{"formula": "Zn2TeSe", "sg": "Pmc21", "xc": "PW91", "hole mass (harmonic mean over directions) [m_e]": 0.226}
{"formula": "Hg3CdMg2Te6", "sg": "C2", "xc": "DFT-r2SCAN", "hole mass (harmonic mean over directions) [m_e]": 0.179, "energy of mixing from MgHg2Te3 and MgCd2Te3 in the I-4m2 structure [meV/atom]": 1.347}
{"formula": "TiBrCl3", "sg": "P1", "xc": "PBE+D3(BJ)", "remark": "doubtful", "hole mass (harmonic mean over directions) [m_e]": 1.978}
{"formula": "Ga4PAs2Sb", "sg": "Pmm2", "xc": "DFT-PBEsol", "remark": "doubtful: the gap is so narrow that the bands may be inverted", "hole mass (harmonic mean over directions) [m_e]": 0.057}